Calculated properties

We ran PBEsol on HSE06 geometries on a Si vacancy with added H (charge 0; spin moment 1 μB; 2.7 Å into the Si0.75Ge0.25 from the Si0.75Ge0.25/SiO2 interface at the channel's upper face; nearest its centre are H at 0.6 Å, Si at 2.0 Å and Si at 2.2 Å) in a stack of Si0.75Ge0.25(001) channel strained to Si with HfO2/SiO2 as gate dielectric (remark: atoms' shifts narrowly missed their lab check; one small model of the interface; the alloy is an ordered stand-in) and found that its initial-state Ge 2p BE with the defect minus that without it, for one atom 4.3 Å from the defect center is -0.13 eV, its initial-state O 1s BE with the defect minus that without it, for one atom 4.3 Å from the defect center is -0.03 eV, its initial-state Si 2p BE with the defect minus that without it, for one atom 4.4 Å from the defect center is -0.05 eV, its initial-state Si 2p BE with the defect minus that without it, for one atom 4.5 Å from the defect center is -0.09 eV and its initial-state O 1s BE with the defect minus that without it, for one atom 4.5 Å from the defect center is -0.05 eV.

When NH2NH_ad on the rhodium (111) facet already bearing Cp ligands at a surface density of 1.9 nm⁻² (1.57 nm² of surface per periodic cell) is calculated with r2SCAN+rVV10//rev-vdW-DF2 (remark: the same calculation in rev-vdW-DF2 missed its lab check on clean surfaces; the slab's lower magnetic state isn't used; the clean surface's cell may differ in width), the adsorption energy penalty vs. the clean surface (positive = weaker binding) is 0.35 eV.